First-principles data

We ran LAK on r2SCAN geometries on an In atom (neighbours O at 2.04, 2.14, 2.15 and 2.23 Å; H at 1.81 Å; nearest metal Zn at 3.10 Å; 1.81 Å from the defect) at an O vacancy holding one H (charge -1; as H on metal; the missing O was bonded to 3 In and 1 Ga; nearest metals In at 2.2 Å, In at 2.6 Å, Ga at 2.7 Å, In at 2.8 Å and In at 3.3 Å) in amorphous oxide with a metal composition of In:Ga:Zn = 5:1:6 (remark: such values missed their lab check, which had only other elements; a learned potential made the glass; it may ionize in a larger cell; metals trap two of the electrons, and in HSE06 such forms are almost never as stable as charge +1) and found that its quadrupole coupling C_Q of ¹¹⁵In is 306 MHz and its field-gradient asymmetry η is 0.72.

When a lattice O atom given an initial recoil energy in IGZO (Ga/Zn-ordered layered cell with b shortest and c longest, coordinated by 2 Ga and 2 Zn, 182-atom cell, 0 K, kick direction [0.73 1 0.09], 38° off the closest bond direction, missing the O atom 3.2 Å downrange by 0.5 Å, one MD trajectory at 15.7 eV recoil energy) is calculated with r2SCAN molecular dynamics (remark: may be off, as a trajectory didn't conserve energy well; may depend on the k-points and the cell's size), the potential energy over the perfect crystal's (at 2.45 fs) is 1.08 eV, the potential energy over the perfect crystal's (at 4.09 fs) is 3.06 eV, the potential energy over the perfect crystal's (at 5.77 fs) is 5.31 eV, the potential energy over the perfect crystal's (at 8.52 fs) is 5.45 eV, the potential energy over the perfect crystal's (at 12.66 fs) is 4.21 eV and the potential energy over the perfect crystal's (at 19.04 fs) is 7.52 eV.

We ran LAK on r2SCAN geometries on an O atom (bonded to 2 In and 2 Zn; 3.43 Å from the defect) at interstitial H (charge -1; as a hydroxyl; nearest metals Zn at 2.4 Å, In at 2.5 Å, Zn at 2.8 Å, Zn at 2.8 Å and Zn at 2.9 Å) in non-crystalline In-Zn oxide of metal composition In:Zn = 2:1 (remark: such values missed their lab check; a learned potential made the glass; it may ionize in a larger cell; metals trap two of the electrons, and in HSE06 such forms are almost never as stable as charge +1; includes a lasting rearrangement of the glass; the sign means little, as η is near 1) and found that its quadrupole coupling C_Q of ¹⁷O is 2.55 MHz.

We ran rev-vdW-DF2 on the dissociation of adsorbed CHC(C)N into adsorbed CHCC and N on the Co/Si-terminated CoSi2(110) surface (remark: this method missed its lab check) and found that its activation barrier from the adsorbed reactant is 1.34 eV.

We ran r2SCAN on r2SCAN+rVV10 geometries on a C atom (in C9H24HfN3; bonded to 3 H and C; one of 3 alike) of the adsorbed product of the step O-H* + Hf(NEtMe)4 → O-Hf(NEtMe)3* + HNEtMe on hydroxylated (0001) surface of α-Al2O3 with OH coverages of 5.1 nm⁻² (terminal) and 5.1 nm⁻² (bridging) (coverage = 0.73/nm2) (remark: the product may have lower forms) and found that its Bader charge of C (ground state) is 0.03 e, its Bader charge of C (with the core hole, counting its charge) is -1.10 e, its adsorbate's gain of Bader electrons with the core hole (which overstates the charge transfer) is 0.08 and its range of the initial-state C 1s shifts over the like atoms (highest less lowest) is 0.09 eV.

We ran DLPNO-CCSD(T)/CBS//B3LYP-D4 plus ωB97M-V/SMD solvation on the reaction of Si(OH)3(OS(O)2(OH)) with H2O2 in water to form H2SO4 and Si(OH)3(OOH) (in pure water, 1 M undissociated molecules, continuum solvation only) (remark: checked against only a few measurements) and found that its Gibbs energy of reaction at 25 °C is 9.7 kJ/mol.

When InGaZnO4:I (R3m) at a doping concentration of 7.7×10²⁰ cm⁻³ (1.56% of O replaced) (Ga, Zn in separate layers, ordered array of neutral dopants, site adjacent to 1 Ga and 3 Zn atoms, undoped-host r2SCAN cell, SOC off) is calculated with LAK on r2SCAN geometries (remark: not checked against measurements), the band velocity relative to the undoped band's (corrected for the array's band folding, at the Fermi surface) is 1.03, the spectral weight kept by the unfolded band (at the Fermi surface) is 95 %, the share of the band on I (at the Fermi surface) is 1.3 % and the share of the band on the replaced atom before doping (at the Fermi surface) is 0.7 %.

When F on C's site next to vanadium (V, which isn't a vacancy) on Si's site in 4H-SiC (space group P63mc) (4H polytype, charge +2, spin 1, on the hexagonal site of C and the quasi-cubic site of Si, about C1 symmetry, nucleus: Si with 4 C at 1.85 to 1.91 Å, 3.1 Å from the atom with the most spin, mean of 2 alike) is calculated with HSE06 (remark: the isotropic part lacks core polarization), the isotropic ²⁹Si hyperfine coupling a is -12.9 MHz and the axial ²⁹Si hyperfine coupling b (A∥ = a + 2b) is -0.90 MHz.